Crystal  Space group  Functional  Result
Rb2Cu2PdBr6  C2/m  r2SCAN+rVV10  hole mass (along b) 2.7 m_e; hole mass (at 10° from a) 3.0 m_e; hole mass (at 10° from the normal to the ab plane) 15 m_e
Tl2UBr2Cl4  C2/m  r2SCAN+U  hole mass (at 12° from the normal to the ab plane) 5.8 m_e; hole mass (at 12° from a) 8.1 m_e; hole mass (along b) 16 m_e
Na2AgBiBr6  R3  r2SCAN+rVV10  hole mass (in the ab plane) 1.1 m_e; hole mass (along c) 0.98 m_e
LaGa(PO4)2  P-3  r2SCAN  hole mass (in the ab plane) 2.5 m_e; hole mass (along c) 2.3 m_e
K3Se2S  P-62m  r2SCAN+rVV10  hole mass (in the ab plane) 3.5 m_e; hole mass (along c) 0.95 m_e
NaTmMgCl6  P-31c  r2SCAN+rVV10  hole mass (in the ab plane) 15 m_e; hole mass (along c) 1.2 m_e
RbTlPb2F6  Amm2  r2SCAN  hole mass (along c) 0.93 m_e; hole mass (along b) 0.99 m_e; hole mass (along a) 1.4 m_e
C6H6ONBr  P21  r2SCAN+rVV10  hole mass (at 3° from the normal to the ab plane) 1.1 m_e; hole mass (along b) 12 m_e; hole mass (at 3° from a) 22 m_e
BaCaBe2(BO3)2F2  P-3c1  r2SCAN  hole mass (in the ab plane) 2.5 m_e; hole mass (along c) 38 m_e
GaTaOBr4  C2  r2SCAN+rVV10  hole mass (at 6° from c) 0.37 m_e; hole mass (at 6° from the normal to the bc plane) 1.6 m_e; hole mass (along b) 2.9 m_e
RbKNbBr6  P-31c  r2SCAN+rVV10  hole mass (in the ab plane) 7.5 m_e; hole mass (along c) 5.0 m_e
LiFeHP2O7  P-1  r2SCAN+U  hole mass (along c) 44 m_e
FeSn2O2Cl2  C2/m  r2SCAN+U+rVV10  hole mass (at 17° from [101]) 1.6 m_e; hole mass (at 10° from [10−1]) 2.8 m_e; hole mass (along b) 3.3 m_e
YbTaO4  P2/c  r2SCAN  hole mass (at 10° from the normal to the bc plane) 4.0 m_e; hole mass (along b) 9.1 m_e; hole mass (at 10° from c) 11 m_e
Ca5Cu6O12  P2/c  r2SCAN  hole mass (along c) 2.5 m_e; hole mass (normal to the bc plane) 40 m_e
SrVO2(SeO3)F  Pbca  r2SCAN  hole mass (along b) 2.5 m_e; hole mass (along c) 4.1 m_e; hole mass (along a) 5.7 m_e
Cs2AgAlSb2  Ibam  r2SCAN+rVV10  hole mass (along c) 0.29 m_e; hole mass (along a) 0.41 m_e; hole mass (along b) 4.6 m_e
(N2H6)2(N2H5)2(P6O18)  P-1  r2SCAN+rVV10  hole mass (at 4° from a) 35 m_e
K4ReO5  I4  r2SCAN  hole mass (in the ab plane) 15 m_e; hole mass (along c) 38 m_e
SrYCuTe3  Cmcm  r2SCAN+rVV10  hole mass (along a) 0.46 m_e; hole mass (along c) 0.48 m_e; hole mass (along b) 1.1 m_e
CdC6O4Cl2·3H2O  C2/c  r2SCAN+rVV10  hole mass (normal to the bc plane) 2.8 m_e; hole mass (along b) 6.0 m_e; hole mass (along c) 33 m_e
KAgPuS3  P21/m  r2SCAN+rVV10  hole mass (along b) 0.66 m_e
Ba8As3PCl4  R-3m  r2SCAN+rVV10  hole mass (in the ab plane) 2.6 m_e; hole mass (along c) 9.7 m_e
SrLaAuTe2Se  Cmcm  r2SCAN+rVV10  hole mass (along a) 0.49 m_e; hole mass (along b) 0.72 m_e; hole mass (along c) 1.1 m_e
TbPaGe2O8  I-4m2  r2SCAN  hole mass (in the ab plane) 1.2 m_e; hole mass (along c) 11 m_e
MnS2  P63mc  r2SCAN+rVV10  hole mass (in the ab plane) 0.45 m_e; hole mass (along c) 3.6 m_e
Cs4Sn3Br10  I4/mmm  r2SCAN+rVV10  hole mass (in the ab plane) 0.091 m_e
C30H28N4  P-1  r2SCAN+rVV10  hole mass (at 18° from [1−11]) 3.4 m_e; hole mass (at 13° from a) 5.6 m_e; hole mass (at 28° from [011]) 14 m_e
BaP4O11  P21/c  r2SCAN  hole mass (along b) 6.8 m_e; hole mass (normal to the bc plane) 22 m_e
FrNd(SO4)2  P-3  r2SCAN  hole mass (in the ab plane) 7.8 m_e; hole mass (along c) 14 m_e
Rb3K3CaBr8  R-3m  r2SCAN+rVV10  hole mass (in the ab plane) 6.2 m_e; hole mass (along c) 6.7 m_e
CsMoO2Cl3  Imma  r2SCAN+rVV10  hole mass (along a) 0.49 m_e